DFT results

## the reaction MoOCl3* + AlH2* → AlH2Cl* + MoOCl2* on Mo(110)
harmonic transition-state theory on r2SCAN+rVV10//rev-vdW-DF2 results
remark: the same calculation in rev-vdW-DF2 missed its lab check on barriers; only an estimate, as no saddle converged; further bonds break past the saddle
log10(k<sub>f</sub>/s⁻¹) at 200 °C, per site at unit coverages: 0.1
log10(k<sub>f</sub>/s⁻¹) at 300 °C, per site at unit coverages: 2.2
log10(k<sub>f</sub>/s⁻¹) at 400 °C, per site at unit coverages: 3.7
log10 of the reverse rate constant in s⁻¹ at 300 °C, per site at unit coverages: 1.4

## reaction cyclo[C(C(C)(CH))CHCHCCHCH]* → CHCHC(C(C)(CH))CHCHC* on Ru(10-11)
harmonic transition-state theory on RPBE//rev-vdW-DF2 results
200 °C forward rate constant, log10(k/s⁻¹): 2.8
300 °C forward rate constant, log10(k/s⁻¹): 4.7
400 °C forward rate constant, log10(k/s⁻¹): 6.0
log10 k<sub>r</sub> (s⁻¹) for the reverse reaction at 300 °C: 1.3